DFT results

When nitrogen occupying one sulfur site in a single layer of 2H-MoS2 in vacuum with both in-plane lattice constants expanded by 4% is calculated with hybrid DFT (HSE06) (remark: a lower bound, as the guest's own compounds aren't counted; not checked against measurements), the formation energy of the neutral defect under Mo-rich conditions, with μ_N referenced to N2 gas is 1.16 eV and the formation energy of the neutral defect under S-rich conditions, with μ_N referenced to N2 gas is 2.54 eV. When O on Se's site beside O on Se's site in the same plane in free-standing monolayer 2H-WSe2 is calculated with r2SCAN+rVV10 (remark: a lower bound, as the guest's own compounds aren't counted; not checked against measurements), the formation energy of the neutral defect under W-rich conditions, with μ_O referenced to O2 gas is -5.08 eV and the formation energy of the neutral defect under Se-rich conditions, with μ_O referenced to O2 gas is -3.46 eV. We ran rev-vdW-DF2 on V_S–C_S vacancy–substitution complex, coplanar, in isolated monolayer 2H-WS2 (remark: a lower bound, as the guest's own compounds aren't counted; not checked against measurements) and found that its ΔHf of the neutral defect, W-rich, C referenced to graphite is 4.15 eV and its ΔHf of the neutral defect, S-rich, C referenced to graphite is 6.64 eV.